First-principles data

Cu2O(100) with 5.6 bridging OH per nm² (a model of copper's native oxide), reaction HfCp(NMe2)3 → Hf(C5H5)(NMe2)2* + NMe2* (with further changes of bonds; HfCp(NMe2)3 = (cyclopentadienyl)tris(dimethylamido)hafnium), 1.43 nm² cell by r2SCAN+rVV10 (remark: this method missed its lab check on barriers; a lower path may exist) -> ΔE‡ (from the adsorbed state) 0.63 eV, apparent barrier (transition state vs. separated reactants) -0.60 eV
amorphous HfO$_{2}$ film surface with an areal OH density of 6.7/nm², reaction O-H* + Ru(cymene)(chd) → O-Ru(cymene)(chd·H)* (Ru(cymene)(chd) = (1,3-cyclohexadiene)(p-cymene)ruthenium), simulation cell cross-section 1.19 nm² by HSE06-D3(BJ)//r2SCAN+rVV10 (remark: r2SCAN+rVV10 missed its lab check on barriers; a lower path may exist; one patch of a glass that a learned potential made) -> ΔE‡ (from the adsorbed state) 1.32 eV, apparent barrier (transition state vs. separated reactants) -0.44 eV